Simulation summary

[DFT-PBEsol] SrPb₂Bi (P4/mmm, no. 123), ε_biax = +0.8% in the (110) plane: ⟨v_F⟩ = 6.328 10⁵ m/s, strain energy = 0.998 meV per atom, mean in-plane stress (negative in compression) = 0.657 GPa
[r²SCAN-L] In₂Te (P3̄m1, no. 164) (remark: doubtful): ⟨v_F⟩ = 6.761 10⁵ m/s